DFT results

[HSE06] alpha-Al2O3 (No. 167), Zr–F complex (Zr(Al)–F(O)), charge -1, spin 1/2, about C1 symmetry, nucleus: Al with 1 F at 1.73 Å and 5 O at 1.88 to 1.98 Å, 3.1 Å from the atom with the most spin: quadrupole coupling eQVzz/h of ²⁷Al = -7.40 MHz, field-gradient asymmetry η = 0.29, net spin on the atom (in its Voronoi cell) = 0.039 electrons, net s spin on the atom (in its PAW sphere) = 0.002 electrons, net p spin on the atom (in its PAW sphere) = 0.005 electrons, net d spin on the atom (in its PAW sphere) = 0.005 electrons
[PBEsol on HSE06 geometries] wurtzite AlN, Zr–O complex (Zr(Al)–O(N)), charge +1, spin 1/2, about Cs symmetry, nucleus: Al with 4 N at 1.87 to 1.90 Å, 3.3 Å from the atom with the most spin: quadrupole coupling eQVzz/h of ²⁷Al = -1.97 MHz, net spin on the atom (in its Voronoi cell) = 0.018 electrons